DFT-PBEsol gives gamma-Ni (311) (9.4 Å film) an average distance from each atom to its closest neighbor of 2.392 Å, a z_max − z_min of the slab's atomic positions of 8.112 Å and a closest atom–atom distance of 2.366 Å.
DFT-PBE gives IrPd (110) (space group P4/mmm, #123) (7.8 Å film) a work function Φ of 5.24 eV.
DFT-r2SCAN predicts that L12 Cu3Au (space group Pm-3m) has a lattice parameter a of 3.737 Å, a ρ of 12.33 g/cm³, an average distance from each atom to its closest neighbor of 2.642 Å and a closest atom–atom distance of 2.642 Å. In experiments on it, a = 3.74 Å (ordered cubic).
DFT-PBEsol predicts that a neutral V_Tl center in GaO₄TlZn (space group R3m, #160) (28-atom cell) has an average outward relaxation of the first-neighbor shell around the defect of 0.164 Å and a largest displacement of a host atom of 0.214 Å.
DFT (LDA) gives a P_Si center (next to 4 Sn) in GeSiSn₂ (space group P3m1, #156) (1 in 8) a DOS within ~0.4 eV of E_F of 0.184 states/eV per atom.
DFT-HSE06 gives diamond cubic Si (110) (space group Fd3̄m, #227) (5.8 Å film, hydrogen-capped) a valence band maximum below the vacuum level of 5.27 eV.
rSCAN gives cubic BaCl₂ a calculated largest eigenvalue gap in the neighborhood of the Fermi level of 5.999 eV and a calculated electronic gap between occupied and empty levels of 5.999 eV.
DFT-PBEsol gives In₂LaN₃ (space group P3̄m1, #164) a lattice parameter a of 3.478 Å and a lattice constant c of 8.162 Å.